First-principles data

SiMe3(OH) adsorbed on α-quartz SiO2(0001) with 9.7 geminal silanols per nm², molecular adsorption, coverage 0.70 nm⁻²; rev-vdW-DF2//r²SCAN+rVV10 (remark: the same calculation in r2SCAN+rVV10 missed its lab check); adsorbate binding energy Eb (more negative = stronger binding) -0.72 eV
formation of W(SiH3)(OH)F4 from WOF4 and SiH4 via gas-phase addition; transition-state theory with Eckart tunneling on CCSD(T)//ωB97X-D3(BJ) (remark: not checked against measurements; may be far slower at low pressure; its basis overbinds saddles with such heavy atoms, so the barrier is probably too low); log₁₀ of the second-order rate constant (cm³ molecule⁻¹ s⁻¹) in the infinite-pressure limit at 100 °C -43.0; log₁₀ of the second-order rate constant (cm³ molecule⁻¹ s⁻¹) in the infinite-pressure limit at 200 °C -36.7; log₁₀ of the second-order rate constant (cm³ molecule⁻¹ s⁻¹) in the infinite-pressure limit at 300 °C -32.5; log₁₀ of the second-order rate constant (cm³ molecule⁻¹ s⁻¹) in the infinite-pressure limit at 400 °C -29.5